First-principles data

With r²SCAN, we obtain for a vacant As site close to the coherent, pseudomorphic Al0.25Ga0.75As/GaAs(001) interface (9.2 Å into the GaAs from interface 1, at a site bonded to 4 Ga, Fermi level at the VBM of GaAs, against grey As) (remark: one site in one model; not checked against measurements) a defect formation energy E_f for q = +3 of 3.81 eV, a defect formation energy E_f for q = +2 of 3.65 eV, a defect formation energy E_f for q = +1 of 3.25 eV, a defect formation energy E_f for q = 0 of 3.74 eV and a defect formation energy E_f for q = -1 of 4.15 eV.

Calculations on the reaction Ir(cod)(Cp)* → Ir(cyclo[CCHCHCHCH])(cod)* + H* on Ir(211) precovered with 7.7 CO per nm² (1.82 nm² cell, cod: 1,5-cyclooctadiene) with harmonic transition-state theory on optB88-vdW//rev-vdW-DF2 (remark: the same calculation in rev-vdW-DF2 missed its lab check on clean surfaces' barriers; the saddle has no imaginary mode on a rigid slab; the barrier may be too low, as DFT didn't follow the whole path; any barrier to entering the layer is left out; may be too fast, as any rise to the separated fragments isn't counted) yield a log10 γ (reaction probability per gas-phase collision with the surface, no blocking by the layer, 300 °C) of 0.0.

Calculations on the reaction HfCl2* + F* + HCl(g) → HfCl3* + HF(g) at a top Hf atom (originally bonded to 6 F; already out on the surface, 6.3 Å from its lattice site) on F-terminated m-HfO2(-111) (18.3 F nm⁻²) (rebuilt surface geometry, in-plane cell area 1.31 nm²) with ωB97M-V//r2SCAN+rVV10 (remark: not checked against measurements; the surface has many rebuilt forms, and lower ones may exist; the surface is metastable, as it has a lower form) yield a ΔE of ligand uptake of 0.24 eV.

With DD-PBE0 on HSE06 geometries, we obtain for C on N's site next to a vacancy of N in h-BN (space group P63/mmc) (at the measured lattice, charge +1, spin 1/2, about Cs symmetry, nucleus: B with 2 N at 1.43 to 1.44 Å and 1 C at 1.54 Å, 1.54 Å from the atom with the most spin) an isotropic ¹¹B hyperfine coupling constant of -18.4 MHz, a dipolar hyperfine coupling T of ¹¹B (A∥ = a_iso + 2T) of -1.73 MHz, an e²qQ/h for ¹¹B of 4.05 MHz and a net spin within the atom's Voronoi cell of 0.027 electrons.

With r2SCAN+rVV10, we obtain for the band of the Si-O stretch of OH bonded to Hf and Si (one mode per cell) at the reacting site after the step O-HfBr3* + NH3 → O-HfBr2(NH2)* + HBr (earlier: HfBr4 binds at O-H and loses Br as HBr) on (101)-oriented alpha-cristobalite SiO2 with 4.9 Q3 Si-OH surface sites per nm² (1.6 nm² supercell) (remark: such values missed their lab check in r2SCAN+rVV10; the product may have lower forms) a harmonic wavenumber of 830 cm-1 and a harmonic vibrational frequency upon H-to-D isotopic substitution of 847 cm-1.

With r2SCAN+rVV10, we obtain for the etch step SF4(g) → F (on 1 Mg) + SF3 (on 2 Mg and 1 O), with the surface's Mg-O parted (SF4 breaking its S-F bond) on clean MgO(100) (1.41 nm² supercell) (remark: the path starts from an adduct; the saddle covers only a later part of the step) a zero-point energy term ΔZPE in the reaction barrier from the adsorbed state of 0.00 eV.

Calculations on one V atom on free-standing monolayer 1H-MoSe2 with O in place of one Se of the upper face (where it lands from above, in a periodic sheet of 81 atoms) with HSE06+rVV10 on r2SCAN+rVV10 geometries yield an absolute HOMO level on the vacuum scale, atom side of -4.34 eV and a bottom empty electronic level, measured from the vacuum level on the side where the atom sits of -3.80 eV.

With LAK on r2SCAN geometries, we obtain for BP:C (F-43m, N_C = 6.7×10²⁰ cm⁻³, 1.56% of B sites) (periodically repeated neutral dopants, lattice constants fixed at the undoped r2SCAN values, no SOC) (remark: not checked against measurements) a ΔE_VBM (doped minus undoped, host cores aligned) of -0.035 eV, a fraction of spectral weight preserved at the valence band edge of 99 %, a carbon character of the valence band edge of 0.5 %, an energy shift of the bottom of the conduction band on doping, with the cores of the host atoms lined up of -0.107 eV, an unfolded weight at the conduction band edge Ec of 79 % and an atom-projected weight of C at the conduction band edge EC of 3.7 %.

Calculations on the wet-chemical oxidation by aqueous AcOOH of the Si-C bond of Si(OH)F2-CH2SiH3, a cluster representing SiC or SiCO (1 M etchant, +3 explicit H2O, multi-step oxidation) with PBE0-D3(BJ)/SMD//B3LYP-D4 (remark: this method missed its lab check) yield a maximum Gibbs energy rise from the reactants or any minimum to a later transition state at 25 °C of 113.3 kJ/mol and a decadic logarithm of the Eyring–Polanyi rate per bond in s⁻¹ at 25 °C with etchant at 1 mol dm⁻³ of -7.1.

With optB88-vdW//rev-vdW-DF2, we obtain for SiH3 on the Co/Si-terminated (100) surface of CoSi at an initial CH3 coverage of 6.8 nm⁻² (1.17 nm² surface supercell) (remark: the same calculation in rev-vdW-DF2 missed its lab check on clean surfaces) a ΔE_form (ref. SiH4(g) and H2(g)) of -0.50 eV and a shift in adsorption energy vs. the clean surface (positive if weaker) of 0.53 eV.

With HSE06, we obtain for the Hf–Ge complex (Hf_Al–Ge_Al) in 2H-AlN (spin-1/2 center with charge +1 and roughly C1 symmetry) (remark: this charge is never the stable one) a total spin population on the Al atoms of 0.14 electrons, a total spin population on the Ge atoms of 0.23 electrons, a total spin population on the Hf atoms of 0.19 electrons and a total spin population on the N atoms of 0.44 electrons.

With r²SCAN, we obtain for a Ga atom (bonded to 4 O; 2.77 Å from the defect) at an O vacancy (charge +2; the missing O was bonded to 3 In; nearest metals In at 2.2 Å, In at 2.4 Å, In at 2.7 Å, Ga at 2.8 Å and Zn at 3.3 Å) in amorphous In-Ga-Zn oxide (In:Ga:Zn = 2:3:1) (remark: such values missed their lab check; a learned potential made the glass) a ⁷¹Ga quadrupole coupling constant (C_Q) of 11.7 MHz and a ηQ of 0.87.

With r²SCAN, we obtain for a Ga atom (bonded to 3 O and 1 H; to 4 O without the defect; 1.68 Å from the defect) at an O vacancy holding two H (charge 0; as two H on metals; the missing O was bonded to 3 Ga; nearest metals Ga at 1.9 Å, Ga at 2.0 Å, Ga at 2.1 Å, Ga at 3.7 Å and Ga at 3.9 Å) in amorphous In-Ga-O with In:Ga = 1:5 (remark: such values missed their lab check; a learned potential made the glass) a ⁷¹Ga quadrupole coupling constant (C_Q) of -23.5 MHz and a ηQ of 0.62.

With HSE06, we obtain for Si on Al's site next to Y on Al's site in α-Al2O3 (space group R-3c) (charge 0, spin 1/2, about C3 symmetry, nucleus: Al with 6 O at 1.77 to 2.11 Å, 2.91 Å from the atom with the most spin, mean of 3 alike) (remark: this charge is never the stable one) an aluminum-27 nuclear quadrupole coupling eQV_zz/h of -8.18 MHz, a quadrupolar asymmetry parameter ηQ of 0.46 and a net spin within the atom's Voronoi cell of -0.001 electrons.

Calculations on the ligand redistribution TaH2(CH3)Cl2(g) + AlH3(g) → TaH3Cl2(g) + AlH2(CH3)(g) with CCSD(T)//ωB97X-D3(BJ) (remark: not checked against measurements) yield an enthalpy of reaction at 298 K of -7.4 kJ/mol.

With r2SCAN+rVV10, we obtain for monoclinic HfO2, space group P21/c, with Sr on 6.25% and Nb on 12.5% of cation sites (relaxed lattice parameters and positions (zero stress), one Hf26Nb4Sr2O64 SQS, no configurational averaging) (remark: not checked against measurements) a minimum pseudocubic lattice parameter of 5.112 Å, a middle pseudocubic lattice parameter of 5.202 Å and a longest pseudocubic axis of 5.259 Å.